Calculated properties

RuO4(ads) → RuO3(ads) + O(ads) on Ru(10-15) at a H precoverage of 14.8 nm⁻², supercell area of 1.35 nm² | rev-vdW-DF2 (remark: this method missed its lab check on clean surfaces' barriers; the layer rearranges into a higher form than its reference, and a lower one may exist; the layer has a lower arrangement that the search missed; further bonds break past the saddle) | forward activation barrier from the adsorbed reactant: 0.32 eV
CF* → C* + F* on Rh(100) | RPBE//rev-vdW-DF2 | forward activation barrier from the adsorbed reactant: 1.00 eV